Simulation summary

| Formula | Symmetry | Case | Functional | Result | measured |
|---|---|---|---|---|---|
| Ba3LaZr4Sb4 | P4/nmm | - | r²SCAN | E_f -0.86 eV/atom | - |
| Bi | #164 | NSP calculation | r²SCAN+D4 | theoretical density 9.52 g/cm^3; Fermi-level density of states 0.114 per eV per atom | Bi (trigonal, R-3m): density = 9.75 g/cm³ (298 K) |
| elpasolite Cs2LiLuCl6 | - | - | r²SCAN+rVV10 | calculated E_gap 5.78 eV | - |
| Ca2FeO3I | P4/nmm | - | r²SCAN+rVV10 | E_f -2.44 eV/atom | - |
| Na2ZnSiO4 | Pc | - | HSE06 | calculated E_gap 5.11 eV | - |
| Tb2Ni2Al | #71 | - | r²SCAN | theoretical density 8.25 g/cm^3; signed distance to the hull of all other phases (positive above) -8 meV atom⁻¹; Fermi-level density of states 0.57 per eV per atom | - |
| Ca4Sc7ZrO16 (010) surface | #26 | - | r²SCAN | surface energy per unit area 0.99 J/m² | - |
| Zr6Nb2C7 | #212 | - | r²SCAN | theoretical density 6.75 g/cm^3; signed distance to the hull of all other phases (positive above) 7 meV atom⁻¹; cohesive energy 7.60 eV/atom; Fermi-level density of states 0.27 per eV per atom | - |
| Cd5Al4S11 | #5 | - | HSE06 | calculated minimum direct energy gap 3.24 eV | - |
| SrCa15YCu31O64 | #1 | - | r²SCAN+U | net magnetic moment μ 0.00 Bohr magnetons per atom | - |
| Ba12Cu10Zr11O39 | #111 | - | r²SCAN | net magnetic moment μ 0.00 Bohr magnetons per atom | - |
| AuHf2(PO4)3 | #5 | - | r²SCAN | volume 14.4 Å³ per atom | - |
| T′-La2CuO4 | I4/mmm | - | HSE06 | calculated minimum direct energy gap 2.63 eV; calculated Eg (with SOC) 2.23 eV | - |
| CuMg20MnO24 | #10 | - | r²SCAN+U | modulus of rigidity (G) 116 GPa; Young modulus 278 GPa | - |
| Ba4PoO6 | R-3c | - | r²SCAN | B0 77 GPa | - |
| Sn2Ge9Si4 | C2221 | - | r²SCAN+rVV10 | theoretical density 4.71 g/cm^3; signed distance to the hull of all other phases (positive above) 48 meV atom⁻¹; cohesive energy 4.13 eV/atom | - |